Computed values

- Cs3ClBr2 in No. 164: DFT (LDA) Hill shear modulus 7.78 GPa, Hill-averaged Young's modulus 20.64 GPa, second-order elastic constant C11 30.18 GPa, second-order elastic constant C12 11.55 GPa, second-order elastic constant C13 17.58 GPa
- CaMgIn2 in No. 225: SevenNet-l3i5 (machine-learned potential) Hill shear modulus 6.56 GPa, Hill-averaged Young's modulus 18.61 GPa, second-order elastic constant C11 40.88 GPa, second-order elastic constant C12 36.18 GPa, second-order elastic constant C44 12.65 GPa, Poisson's ratio (Voigt–Reuss–Hill average) 0.418
- KNa2AuS2 in Pnnm: DFT-PBEsol Hill shear modulus 6.54 GPa, Hill-averaged Young's modulus 17.20 GPa, Poisson's ratio (Voigt–Reuss–Hill average) 0.314, speed of sound (longitudinal, polycrystalline) 2.645 km/s, transverse wave speed c_T in a polycrystalline solid 1.377 km/s
- Sc3RbCu2O6 in C2/m: SevenNet-l3i5 (machine-learned potential) Hill shear modulus 28.01 GPa, Hill-averaged Young's modulus 77.08 GPa, maximum phonon frequency at Γ (simulation cell) 625.7 cm^-1, Poisson's ratio (Voigt–Reuss–Hill average) 0.376, speed of sound (longitudinal, polycrystalline) 5.750 km/s, transverse wave speed c_T in a polycrystalline solid 2.565 km/s
- LiMgInO3 in No. 44: DFT-PBEsol Hill shear modulus 82.63 GPa, Hill-averaged Young's modulus 205.4 GPa, Poisson's ratio (Voigt–Reuss–Hill average) 0.243, speed of sound (longitudinal, polycrystalline) 6.817 km/s, transverse wave speed c_T in a polycrystalline solid 3.971 km/s
- Mn4Pd3Cu in No. 123: PET-OMat-S (machine-learned potential) (remark: not the ground state) Hill shear modulus 32.97 GPa, Hill-averaged Young's modulus 90.70 GPa, second-order elastic constant C11 133.6 GPa, second-order elastic constant C12 109.2 GPa, second-order elastic constant C13 118.7 GPa, second-order elastic constant C33 132.4 GPa
- Cs2NaLiZn2Se4 in No. 21: PET-OMat-S (machine-learned potential) Hill shear modulus 13.04 GPa, Hill-averaged Young's modulus 32.45 GPa, Poisson's ratio (Voigt–Reuss–Hill average) 0.244, speed of sound (longitudinal, polycrystalline) 2.972 km/s, transverse wave speed c_T in a polycrystalline solid 1.729 km/s, Debye temperature from elastic constants 187.5 K
- Zn2SiO4 in No. 121: MACE-MPA-0 (machine-learned potential) Hill shear modulus 36.92 GPa, Hill-averaged Young's modulus 98.60 GPa, second-order elastic constant C11 135.3 GPa, second-order elastic constant C12 78.35 GPa, second-order elastic constant C13 86.64 GPa, second-order elastic constant C33 123.7 GPa
- TaNbIn in No. 107: PET-OMat-S (machine-learned potential) Hill shear modulus 62.05 GPa, Hill-averaged Young's modulus 161.6 GPa, second-order elastic constant C11 200.9 GPa, second-order elastic constant C12 147.2 GPa, second-order elastic constant C13 93.96 GPa, second-order elastic constant C33 172.1 GPa
- MgScCuSn in No. 216: DFT-PBEsol Hill shear modulus 31.23 GPa, Hill-averaged Young's modulus 82.29 GPa, second-order elastic constant C11 100.1 GPa, second-order elastic constant C12 62.67 GPa, second-order elastic constant C44 44.02 GPa, isotropically averaged Drude plasma energy 3.696 eV
- FrCsAgAlCl6 in No. 216: PBEsol+SOC Hill shear modulus 11.62 GPa, Hill-averaged Young's modulus 31.22 GPa, second-order elastic constant C11 44.23 GPa, second-order elastic constant C12 27.58 GPa, second-order elastic constant C44 14.54 GPa
- TaCu2Al3 in No. 123: PET-OMat-S (machine-learned potential) Hill shear modulus 50.15 GPa, Hill-averaged Young's modulus 133.4 GPa, second-order elastic constant C11 215.5 GPa, second-order elastic constant C12 77.32 GPa, second-order elastic constant C13 116.7 GPa, second-order elastic constant C33 140.4 GPa